Calculated properties

Crystal; Space group; Case; Method; Remark; Result
cubic BaLa3O3; Pm-3m; -; DFT (r2SCAN); -; "density 6.80 g/cm3; energy above the convex hull of competing phases 200 meV per atom; crystal binding energy relative to isolated atoms 5.62 eV atom⁻¹; N(E_F) 0.60 per eV per atom"
tetragonal ZnGa2GeP4; I-4; -; DFT (r2SCAN); -; magnetic moment 0.00 Bohr magnetons per atom
FeScAlVN4; R3m; -; DFT (r2SCAN); the magnetic order is undecided; "maximum atomic magnetic moment μ_max 3.09 Bohr magnetons; μ_0M_s 0.00 T; unsigned degree of spin polarisation at E_F 0.00 %; energy by which FM order is favored over the best competing order -85 meV per magnetic atom"
trigonal SmCuZnAs2; P3m1; -; HSE06, on r²SCAN+U's cells; 4f levels left out; "dE_g/d(ln V) (HSE06) 2.65 eV; dE_g/dP (HSE06) -31.5 meV per GPa"
monoclinic CoPd7Ga4; Pm; -; DFT (LDA); -; K_0 198 GPa
rhombohedral TlFeO2; R-3c; -; r²SCAN+U; -; "density 7.52 g/cm3; energy above the convex hull of competing phases -19 meV per atom"
tetragonal ZrV2S5; P4/mmm; -; r²SCAN+rVV10; -; cell volume per atom 17.2 A^3/atom
hexagonal NiSi2S5; P63/mmc; -; r²SCAN+rVV10; -; "density 2.98 g/cm3; energy above the convex hull of competing phases 296 meV per atom; crystal binding energy relative to isolated atoms 4.14 eV atom⁻¹; N(E_F) 0.32 per eV per atom"
monoclinic LuZrO3F; P21; -; r²SCAN, Reuss's bound at 300 K; -; r2SCAN-calculated K_Reuss at room temperature 175.3 GPa
tetragonal Ge; I-42d; -; hybrid DFT (HSE06); -; calculated band gap 0.00 eV
orthorhombic LiTa3N4; Pnnm; start: HSE06; G0W0 from HSE06 with spin-orbit coupling; -; "class margin from G₀W₀ quasiparticle energies 0.72 eV; signed inversion gap at the G0W0 level (negative when bands are inverted) -0.72 eV; persistent inversion energy in the single-shot GW approximation -0.72 eV"
orthorhombic RbSr2AsI2; Pmmn; -; DFT (r2SCAN); -; calculated minimum direct band gap 1.69 eV